DFT results

Task: estimate the r2SCAN result for Cs2O6P2Ra (#166).
Answer: average QTAIM atomic volume of Cs 35.3 Å^3, average QTAIM atomic volume of Ra 28.8 Å^3, average QTAIM atomic volume of P 5.5 Å^3 and average QTAIM atomic volume of O 18.3 Å^3

Task: estimate the r2SCAN result for Cu4P3Sr (#123).
Answer: average QTAIM atomic volume of Sr 16.2 Å^3, average QTAIM atomic volume of Cu 12.6 Å^3 and average QTAIM atomic volume of P 18.7 Å^3

Task: estimate the r²SCAN+rVV10 result for AlCuSrTe3 (#11).
Answer: average QTAIM atomic volume of Sr 20.2 Å^3, average QTAIM atomic volume of Cu 14.6 Å^3, average QTAIM atomic volume of Al 7.8 Å^3 and average QTAIM atomic volume of Te 40.5 Å^3

Q: What does r²SCAN+rVV10 give for CaI2·2H2O (C2/m)?
A: The average QTAIM atomic volume of Ca is 13.6 Å^3, the average QTAIM atomic volume of O is 21.7 Å^3, the average QTAIM atomic volume of H is 2.6 Å^3 and the average QTAIM atomic volume of I is 54.5 Å^3.

Task: estimate the r2SCAN result for Au2CdF8 (#124).
Answer: average QTAIM atomic volume of Cd 13.3 Å^3, average QTAIM atomic volume of Au 17.5 Å^3 and average QTAIM atomic volume of F 14.1 Å^3

Q: What does r2SCAN give for ScZr2TiCo2 (Ibam)?
A: The average QTAIM atomic volume of Sc is 11.5 Å^3, the average QTAIM atomic volume of Zr is 17.8 Å^3, the average QTAIM atomic volume of Ti is 11.4 Å^3 and the average QTAIM atomic volume of Co is 23.8 Å^3.

Task: estimate the r2SCAN result for FeSiV2 (#40).
Answer: average QTAIM atomic volume of V 10.2 Å^3, average QTAIM atomic volume of Fe 12.4 Å^3 and average QTAIM atomic volume of Si 15.5 Å^3

Q: What does r²SCAN+U give for Ga2MgO8V3 (#12)?
A: The average QTAIM atomic volume of Mg is 4.4 Å^3, the average QTAIM atomic volume of Ga is 8.8 Å^3, the average QTAIM atomic volume of V is 8.2 Å^3 and the average QTAIM atomic volume of O is 12.4 Å^3.

Task: estimate the r²SCAN+U result for BrH2O2Pu (#11).
Answer: average QTAIM atomic volume of Pu 18.3 Å^3, average QTAIM atomic volume of O 13.2 Å^3, average QTAIM atomic volume of H 2.4 Å^3 and average QTAIM atomic volume of Br 31.6 Å^3

Q: What does r2SCAN give for SrCeAg2F8 (Pmmm)?
A: The average QTAIM atomic volume of Ag is 19.1 Å^3, the average QTAIM atomic volume of Sr is 16.5 Å^3, the average QTAIM atomic volume of Ce is 15.1 Å^3 and the average QTAIM atomic volume of F is 14.2 Å^3.

Task: estimate the r2SCAN result for CaRh4P3 (P4/mmm).
Answer: average QTAIM atomic volume of Ca 12.0 Å^3, average QTAIM atomic volume of Rh 16.0 Å^3 and average QTAIM atomic volume of P 14.6 Å^3

Q: What does r2SCAN give for CoRuSe4 (P21/c)?
A: The average QTAIM atomic volume of Co is 11.2 Å^3, the average QTAIM atomic volume of Ru is 15.3 Å^3 and the average QTAIM atomic volume of Se is 19.6 Å^3.

Task: estimate the r2SCAN result for AlCaGaZn2 (#119).
Answer: average QTAIM atomic volume of Ca 14.3 Å^3, average QTAIM atomic volume of Zn 21.9 Å^3, average QTAIM atomic volume of Ga 21.2 Å^3 and average QTAIM atomic volume of Al 14.5 Å^3

Task: estimate the r²SCAN+rVV10 result for HgCd2Te3 (Cmc21).
Answer: average QTAIM atomic volume of Hg 29.6 Å^3, average QTAIM atomic volume of Cd 24.5 Å^3 and average QTAIM atomic volume of Te 42.9 Å^3

Q: What does r2SCAN give for Am2O7Zr2 (#227)?
A: The average QTAIM atomic volume of Am is 17.6 Å^3, the average QTAIM atomic volume of Zr is 10.1 Å^3 and the average QTAIM atomic volume of O is 13.7 Å^3.

Task: estimate the r²SCAN+rVV10 result for Fr2RbBiBr6 (P21/c).
Answer: average QTAIM atomic volume of Fr 45.7 Å^3, average QTAIM atomic volume of Rb 27.8 Å^3, average QTAIM atomic volume of Bi 21.7 Å^3 and average QTAIM atomic volume of Br 44.1 Å^3